[GGA-PBEsol] YCoNi₃B (space group C222): E_mix (ref. YNi₄B and YCo₄B, both P6/mmm) = 1.089 meV atom⁻¹
[TPSS] YCo3NiB (space group P6/mmm) (remark: doubtful: it includes the strain energy of another functional's geometry): E_mix (ref. YNi₄B and YCo₄B, both P6/mmm) = 18.68 meV atom⁻¹